Compound  Space group  System  Method  Result
Ti<sub>5</sub>Se<sub>4</sub>  I4/m  -  DFT-PBEsol  lattice parameter along the a axis 9.594 angstrom; unit-cell edge length c 3.425 angstrom
HfSnS2  R-3m  -  DFT-PBEsol  lattice parameter along the a axis 3.475 angstrom; unit-cell edge length c 26.06 angstrom
Ga<sub>4</sub>Al<sub>3</sub>As<sub>7</sub>  Imm2  -  DFT (r2SCAN)  lattice parameter along the a axis 4.012 angstrom; lattice parameter b 4.012 angstrom; unit-cell edge length c 39.67 angstrom
Ti<sub>6</sub>MnIn<sub>2</sub>  P-62m  -  DFT (r2SCAN)  lattice parameter along the a axis 7.674 angstrom; unit-cell edge length c 3.128 angstrom
SrAg<sub>2</sub>SnS<sub>3</sub>Se  P1  Bi<sub>Sn</sub>, 1 in 4  DFT (r2SCAN)  lattice parameter along the a axis 6.329 angstrom; lattice parameter b 6.434 angstrom; unit-cell edge length c 6.457 angstrom; mean dopant-site bond length (CN = 4) 2.692 angstrom; volume change per atom 0.123 %
wolframite-type ScTaO4  P2/c  Pd substituting for Sc, 1 in 4  DFT (r2SCAN)  lattice parameter along the a axis 4.799 angstrom; lattice parameter b 5.728 angstrom; unit-cell edge length c 5.110 angstrom; mean dopant-site bond length (CN = 6) 2.106 angstrom; volume change per atom -0.210 %
ordered InTa<sub>0.5</sub>Nb<sub>0.5</sub>N<sub>2</sub>  P-6m2  -  DFT (r2SCAN)  lattice parameter along the a axis 3.097 angstrom; unit-cell edge length c 11.12 angstrom
Sr<sub>2</sub>RuRhSi<sub>2</sub>  P-4m2  Ge<sub>Si</sub>, 6.25% Ge  DFT-PBEsol  lattice parameter along the a axis 4.174 angstrom; unit-cell edge length c 7.814 angstrom; mean dopant-site bond length (CN = 4) 2.480 angstrom; volume change per atom 0.643 %
IrCoZn  I4mm  Fe<sub>Co</sub>, 1 in 9  DFT-PBEsol  lattice parameter along the a axis 2.668 angstrom; unit-cell edge length c 10.60 angstrom; mean dopant-site bond length (CN = 12) 2.583 angstrom; volume change per atom 0.185 %
Hf2Zr2Al3  P6/mmm  Nb substituting for Zr, 1 in 12  DFT (r2SCAN)  lattice parameter along the a axis 5.367 angstrom; unit-cell edge length c 5.410 angstrom; mean dopant-site bond length (CN = 15) 3.185 angstrom; volume change per atom -0.611 %
δ′-dititanium nitride  -  Cd<sub>Ti</sub>, 1 in 20  DFT (r2SCAN)  lattice parameter along the a axis 4.154 angstrom; unit-cell edge length c 8.867 angstrom; mean dopant-site bond length (CN = 3) 2.377 angstrom; volume change per atom 1.418 %
Pt2Cu4Al9  R3  -  DFT (r2SCAN)  lattice parameter along the a axis 7.226 angstrom; unit-cell edge length c 15.04 angstrom